{"formula": "ordered Sc0.75Al0.25N", "sg": "Pm-3m", "case": "neutral Li_i, 32-atom cell, from the pure elements", "xc": "optB88-vdW", "remark": "doubtful: it includes the strain energy of another functional's geometry", "energy of formation [eV]": 2.6}
{"formula": "CdCu3S4", "sg": "P3m1", "case": "neutral Cu vacancy (site 2 of 3), 32-atom cell, from the pure elements", "xc": "PBEsol", "energy of formation [eV]": 2.0}